Formula; Space group; Case; Theory; Remark; Result
SmGaSe2; Pm; -; HSE; -; "near-Fermi-level density of states (DOS, window half-width ≈ 0.2 eV) 0.440 states/eV per atom; spin polarization around the Fermi energy 73.23 %; maximum local spin moment 5.271 μ_B"
MgHfN2; Pnma; -; HSE; -; computed lowest direct bandgap 2.762 eV
RbK2ScBr6; R3; -; r2SCAN+SOC; -; cell volume per atom 37.9 Å³/atom
Al3AsIn4P6; Cm; at the lattice parameters of In4Al3P6Sb; GGA-PBEsol; -; lowest zone-center optical phonon frequency (negative if imaginary) 57.04 cm⁻¹
CuGaSeTe; Cc; -; PBEsol+D3(BJ); -; formation energy -0.21 eV per atom
Br2Se2Ti; C2/m; -; r2SCAN+rVV10; doubtful: it includes the strain energy of another functional's geometry; formation energy -1.15 eV per atom
Al3AsP2; I-4m2; (001) plane strained biaxially by +1.5%, remaining dimensions unchanged; r²SCAN; -; "E_strain 5.620 meV atom⁻¹; average in-plane stress (σxx + σyy)/2 (tensile > 0) 2.751 GPa"
CGa3GeN3; Pm; -; PET-OMat-S (machine-learned potential); -; cell volume per atom 11.9 Å³/atom
Al2BP3; I-4m2; +6.75% shear, axes [001] and [110]; r2SCANh; -; computed Eg 1.38 eV
SrCuPb; P63/mmc; -; LDA; -; formation energy -0.30 eV per atom
Al2NiTi; Cmcm; -; LDA; doubtful: the average over energy may be far from the value at the Fermi level itself, and can even change the other way; near-Fermi-level density of states (DOS, window half-width ≈ 0.2 eV) 0.553 states/eV per atom
Sc2Te; I4/mmm; -; HISS; -; computed Eg 0.00 eV
Rb3CdH5; I4/mcm; -; mBEEF; -; electron effective mass 0.62 m₀
C4Mo2VW; Pmm2; -; SevenNet-l3i5 (machine-learned potential); -; "Hill-averaged shear modulus GH 172.6 GPa; Young's modulus (Voigt–Reuss–Hill average) 447.0 GPa; ν_VRH 0.295; polycrystalline longitudinal elastic wave velocity vl 7.842 km s⁻¹; polycrystalline transverse sound velocity 4.230 km s⁻¹; ΘD (elastic) 647.9 K"
Ti2AuNiAl2; P-6m2; -; GGA-PBEsol; -; "near-Fermi-level density of states (DOS, window half-width ≈ 0.2 eV) 0.882 states/eV per atom; Hill-averaged shear modulus GH 59.30 GPa; Young's modulus (Voigt–Reuss–Hill average) 156.6 GPa; elastic constant C11 265.1 GPa; elastic constant C12 117.9 GPa; elastic constant C13 96.40 GPa"
Ca8SSeTe6; Pmm2; -; r²SCAN; -; "volumetric mass density 3.334 g/cm3; average distance from each atom to its closest neighbor 2.944 Å; a-axis lattice constant 6.216 Å; lattice parameter b 10.49 Å; c 9.145 Å; average nearest-neighbor distance around Ca (CN = 4) 3.054 Å"
Cl2CuK; I-42d; +1.5% (001) biaxial strain; GGA-PBEsol; -; cell volume per atom 23.5 Å³/atom
AlFeNiTi; F-43m; -; GGA-PBEsol; -; cell volume per atom 12.1 Å³/atom
Te2V; P-3m1; -; LDA; doubtful; lowest zone-center optical phonon frequency (negative if imaginary) 110.8 cm⁻¹
ClFeO6Rb; P312; -; HSE; -; "volumetric mass density 3.751 g/cm3; average distance from each atom to its closest neighbor 1.807 Å; a-axis lattice constant 4.682 Å; c 6.361 Å; Rb-site bond length averaged over the 6 nearest neighbours 2.853 Å"
Ge2N3P; P21; -; PET-OMAD-S (machine-learned potential); doubtful: it relaxed to a cell whose proportions differ from the given one's by over 8%; cell volume per atom 12.1 Å³/atom
Fe6Co4NiPd; C2/m; -; GGA-PBEsol; -; net magnetization 1.98 μB/atom
CoTi2; I4/mcm; -; r²SCAN; without LO-TO splitting; highest optical phonon frequency at Γ 295 cm⁻¹
GaLaNY2; P4/mmm; -; PET-MAD-S 1.6 (machine-learned potential); -; formation energy -1.07 eV per atom